Calculations on LiRbS₂ [P3m1, No. 156] with PET-OMat-S (machine-learned potential) yield a lowest optical-branch frequency at the BZ center (negative for an imaginary mode) of -146.7 cm⁻¹.